First-principles data

formula  space group  system  functional  calculated band gap [eV]
AuCaSi  P-6m2  fixed SrAuSi cell  HSEsol  0.00
LaO₈ScTa₂  C2  -  HSE06  5.34
cadmium carbodiimide  C2/m  -  LDA  2.14
TaNb5As2P4  P1  -  HSE06  0.00